First-principles data

| crystal | space group | case | theory | remark | result |
|---|---|---|---|---|---|
| AuAl | #11 | Au vacancy defect, 2-fold Wyckoff position on a mirror plane (site symmetry m), lowest form of this kind found, cell angle β of 92° | r2SCAN + dilute-defect thermodynamics with r2SCAN vibrations | this method missed its lab check on diffusion in compounds | log10 of the equilibrium defect concentration per lattice site at 400 °C in the stoichiometric crystal -6.0; log₁₀ of the thermal-equilibrium defect concentration per lattice site at 400 °C for an 0.2 at.% Al excess -4.2; log₁₀ of the thermal-equilibrium defect concentration per lattice site at 400 °C for an 0.2 at.% Au excess -8.4 |
| reaction CH(g) → C(g) + H(g) | - | - | ωB97M-V//ωB97X-D3(BJ) | not checked against measurements | dissociation energy at 0 K 3.46 eV |
| TiN/Al₀.₆₇Sc₀.₃₃N/TiN stack in short circuit ((0001)-oriented wurtzite film, Ti-terminated (111) electrodes) | - | 16-cation-plane alloy slab with ordered zigzag chains of the minor cation, TiN in the NaCl structure epitaxially strained to the slab, atomically abrupt contacts, no domain walls | RPBE on r2SCAN+rVV10 geometries | the same calculation in HSE06 missed its lab check; the electrode is strained by up to 5.6% | Φn (P pointing away from the interface) 0.56 eV; φBn at the interface where P points from the film into the electrode 1.58 eV; hole Schottky barrier height with polarization pointing away from the interface 2.44 eV; Φp (P pointing toward the interface) 1.42 eV |
| gas-phase reaction CH2CHI → C2H2 + HI | - | - | transition-state theory on ωB97M(2)//PBE0-D3(BJ) with Lindemann falloff | the same calculation in ωB97M-V missed its lab check on main-group rates | log10 k (s⁻¹) at 300 °C in 100 Pa N₂ -11.6 |